Computed values

hexagonal CrPdAs in P-62m, no. 189 by r²SCAN -> average on-site plus induced spin moment μs per Cr 3.17 μB